Computed values

RPBE at r2SCAN's lattice predicts that the B–Mn complex (BGa–MnGa) in wurtzite GaN (C1-symmetric defect with net charge -1) has a minimum B-N bond distance at the defect site of 1.587 Å.